{"formula": "hydroxylated α-Al₂O₃(0001), with 15.3 bridging OH per nm²", "case": "reaction O-H* + O-Al(OH)2* → (O)2Al(OH)* + H2O (condensation; following O-H* + AlMe3 → O-AlMe2* + CH4 and then O-AlMe2* + H2O → O-AlMe(OH)* + CH4 and then O-AlMe(OH)* + H2O → O-Al(OH)2* + CH4; the grafted Al is bonded to one O and one OH of the surface), simulation cell of area 1.37 nm²", "xc": "r²SCAN+rVV10", "remark": "charges from the smooth valence density", "atoms-in-molecules (Bader) charge on the reacting aluminum in the activated complex [e]": 2.49, "atoms-in-molecules (Bader) charge on the reacting hydrogen in the activated complex [e]": 0.64}
{"formula": "otherwise clean AlSb(110) surface", "case": "reaction CH3* + H* → CH4(g) (recombinative desorption) at two top atoms that face each other across a trough (Al-CH3 and Sb-H), surface supercell of 1.61 nm²", "xc": "r²SCAN+rVV10", "net charge of the reacting Al atom from Bader analysis of the transition state [e]": 1.88, "net charge of the reacting Sb atom from Bader analysis of the transition state [e]": -1.40, "net charge of the reacting H atom from Bader analysis of the transition state [e]": 0.07, "net charge of the reacting C atom from Bader analysis of the transition state [e]": -0.69}